First-principles data

Calculations on Zn/Sn co-doped rocksalt AlN with 12.5% Zn and 12.5% Sn on the cation sites (cell and ions relaxed to zero stress, single Al36Zn6Sn6N48 SQS cell) with HSE06 on r²SCAN+rVV10 geometries (remark: the same calculation in r2SCAN+rVV10 missed its lab check) yield an energy difference from the wurtzite phase, E − E_wurtzite of 406.5 meV per formula unit. With r²SCAN+rVV10//rev-vdW-DF2, we obtain for the reaction Ru(tmm)(CO)3* → Ru(CO)3* + tmm* on Al-terminated RuAl(100) precovered with 6.2 CH3 per nm² (1.61 nm² cell, tmm: trimethylenemethane) (remark: the same calculation in rev-vdW-DF2 missed its lab check on clean surfaces' barriers; a lower path may have been missed; DFT didn't follow the whole path; the saddle is mainly another motion than the bond's breaking) an activation energy from the adsorbed reactant of 1.53 eV and a saddle-point energy with respect to the gaseous reactant of 0.71 eV. With HSE, we obtain for a defect pair of an Y-for-Hf substitution and H in an interstitial position (Y_Hf–H_i) in monoclinic HfO2 (most favourable atomic arrangement for each defect charge) (remark: the pair may not be bound; not checked against measurements) a variation in defect formation energy with Fermi level at the top of the valence band, charge state -2, isotropic volume change of -1.5% of 213 meV, a variation in defect formation energy with Fermi level at the top of the valence band, charge state -2, isotropic volume change of +1.5% of -176 meV, a strain-induced shift in formation energy under -2% in-plane biaxial strain on (001), q = -2, EF = E_VBM of 479 meV, a strain-induced shift in formation energy under +2% in-plane biaxial strain on (001), q = -2, EF = E_VBM of -400 meV, a change in defect formation energy at -1% strain under uniaxial stress along [100], charge state -2, Fermi level at the VBM of 132 meV and a change in defect formation energy at +1% strain under uniaxial stress along [100], charge state -2, Fermi level at the VBM of -137 meV. Calculations on vacancy-mediated migration of Sb in TiC [Fm-3m, #225] (occupying the C lattice site, associated with a missing C atom) with optB86b-vdW on r²SCAN geometries (remark: the same calculation in r2SCAN missed its lab check) yield a diffusion activation energy at constant vacancy concentration of 2.80 eV. Calculations on the reaction Co(acac)3* → Co(CH3C(O)CHC(CH2)O)(acac)2* + H* on Si-terminated CoSi2(111) precovered with 6.1 Co per nm² (1.49 nm² cell, acac: acetylacetonate) with rev-vdW-DF2 (remark: the barrier may be too high, as the path starts above the reactants' lowest state) yield a transition-state C–H bond length for the bond being broken of 2.18 Å, a magnitude of the TS imaginary frequency with the slab atoms held fixed of 149 1/cm, a q_ads(TS), net Bader charge of -1.25 e and an E_ZPE(TS) − E_ZPE(IS) of -0.10 eV. With GGA-PBEsol, we obtain for B diffusion along the coincidence interface of Cu(111) with bcc Ta(110) (heterointerface cell of 14:10 surface cells at 10.2°, Ta lattice strained to fit by 3.1% and -2.7%) (remark: the same calculation in r2SCAN missed its lab check; an idealized interface) an interstitial B migration energy along [-101] of 1.39 eV and an interstitial B migration energy along [1-21] of 1.39 eV. With PBEsol on r²SCAN geometries, we obtain for vacancy-mediated migration of Rh in MoC [P-6m2, #187] (occupying the Mo lattice site, associated with a missing Mo atom) (remark: not checked against measurements; activation energies built on it missed their lab check) an Em in the (001) plane of 3.52 eV, an upper-bound activation energy for migration in three dimensions of 3.59 eV and an energy of the highest solute–vacancy exchange transition state above the lowest-energy solute–vacancy pair of 3.52 eV. With r²SCAN ΔSCF on r²SCAN+rVV10 geometries, we obtain for a surface O atom (bonded to H and 2 Zn; donating an H bond to O; 0.2 Å above the adsorbate-free surface's top heavy atom) beside reacted iPrOH (split into C3H7O (on Zn) and H (on O)) on hydroxylated wurtzite ZnO(0001) surface with 5.6 OH per nm² in bridge sites (surface coverage 0.92 nm⁻²) (remark: the slab has an unscreened polarization field; the slab's own field lowers the top's lines by roughly 0.2 eV against the substrate's; other products may be lower) an EB(O 1s) (adsorbate-free surface E_vac = 0, calibrated to one experimental line) of 533.45 eV, an oxygen 1s core-electron binding energy shift (ΔCEBE) from the same level in the substrate of 0.17 eV and an O 1s XPS shift due to initial-state effects, measured from the substrate's own peak of -0.68 eV. With r²SCAN+rVV10, we obtain for the reaction O-Fe(C5H5)* + H2 → O-FeH* + CpH (co-reactant's ligand exchange; following O-H* + FeCp2 → O-Fe(C5H5)* + CpH; the grafted Fe is bonded to one O and one OH of the surface) on α-cristobalite SiO2(101) with 4.9 single silanols per nm² (1.63 nm² cell) a d(H–C) at the TS (bond formed) of 1.40 Å, a d(Fe–H) at the TS (bond formed) of 1.70 Å, a R(H-H) in the transition-state geometry, bond broken of 1.16 Å, a length of the shortest of 5 scissile Fe–C bonds in the TS geometry of 2.17 Å, a TS bond length r(Fe–C), longest of 5 bonds broken in the reaction of 3.12 Å and a νi(TS), lower bound of 1222 1/cm. With r²SCAN on HSE06 geometries, we obtain for a defect pair of a C-for-N substitution and a C-for-N substitution (CN–CN) in wurtzite AlN (charge +1, spin 1/2, about Cs symmetry, nucleus: Al with 3 N at 1.89 Å and 2 C at 1.94 to 2.30 Å, 1.94 Å from the atom with the most spin) (remark: this charge is never the stable one) a ²⁷Al quadrupolar coupling constant of 3.00 MHz and a Voronoi spin population of the atom of 0.006 electrons. With r²SCAN+rVV10, we obtain for the band of the antisymmetric C-H stretch of CH2 bonded to C and Ru (2 modes per cell) at the reacting site after the step Ru(dmbd)(CO)3 → Ru(dmbd)(CO)2* + CO* (dmbd = 2,3-dimethylbutadiene) on clean Al(111) surface (1.1 nm² surface cell) (remark: the product may have lower forms) an average interatomic distance in the bonds that stretch of 1.086 Å and a Cartesian interatomic force constant along the bond of 32.0 eV/Å². With transition-state theory on RPBE with r²SCAN+rVV10's prefactor, we obtain for an isolated Mn adatom on Cu(110) (remark: the same calculation in r2SCAN+rVV10 missed its lab check on barriers; the prefactor is assumed, and may be tenfold off) an adatom-surface atom exchange rate per path at 25 °C of 1.3e+09 s⁻¹, an adatom-surface atom exchange rate per path at 100 °C of 5.8e+09 s⁻¹, an adatom-surface atom exchange rate per path at 250 °C of 3.1e+10 s⁻¹ and an adatom-surface atom exchange rate per path at 400 °C of 7.7e+10 s⁻¹. With ωB97M-V/SMD//B3LYP-D4, we obtain for H3PO4-mediated Ge–O bond scission in the GeO2 model cluster Ge(OH)3-OGe(OH)3 in water (2 additional explicit water molecules, 1 M etchant, associative mechanism) (remark: this method missed its lab check) a Gibbs free energy of activation ΔG‡ at 25 °C for the greatest climb from the reactants or any previously reached minimum of 35.0 kJ mol⁻¹, a common logarithm of the transition-state theory (TST) rate per bond per second in 1 molar etchant at 25 °C of 6.7 and a per-bond log_10(k_TST/L mol⁻¹ s⁻¹) at 25 °C in the dilute limit of 6.7. Calculations on an isolated F adatom on W(211) with RPBE (remark: the same calculation in r2SCAN+rVV10 missed its lab check on barriers) yield an adatom migration barrier for hopping in the most favorable direction of 0.212 eV and a hopping barrier in the direction with the second-lowest diffusion barrier of 1.483 eV. With HSE06 on r²SCAN geometries, we obtain for an O atom (bonded to 3 Ga; 3.56 Å from the defect) at an O vacancy holding one H (charge +1; as H on metal; the missing O was bonded to 3 Ga; nearest metals Ga at 1.9 Å, Ga at 2.0 Å, Ga at 2.3 Å, Ga at 3.4 Å and Ga at 3.4 Å) in amorphous GaZnO_x (Ga/Zn = 5/1) (remark: such values missed their lab check; a learned potential made the glass) a ¹⁷O C_Q of 3.33 MHz. With rev-vdW-DF2//r²SCAN+rVV10, we obtain for the reaction BH3 → BH2* + H* (dissociative adsorption) on bare cubic TaN(100), distorted (1.54 nm² supercell) (remark: not checked against measurements; a structure isn't fully relaxed; its electronic state is in doubt; the ideal slab's distortion is peculiar to this cell) a ΔE_rxn from the separated reactants to the product of -1.77 eV.